First-principles data

NaPS3 [#9], wavelength: 1550 by crystal optics for second-harmonic generation (r2SCAN's bands, shifted to HSE06's gap) → Poynting-vector walk-off ρ (optimal PM direction, λ = 1550 nm) 4.7 deg, optical birefringence at 1550 nm 0.161, shortest phase-matching SHG output wavelength 376 nm